Simulation summary

crystal & symmetry & system & functional & DOS near EF (about ±0.2 eV) [states/eV per atom] \\
\hline
CoSe & R-3m & 2D form, thickness of 4 layers & rVV10 & 1.072 \\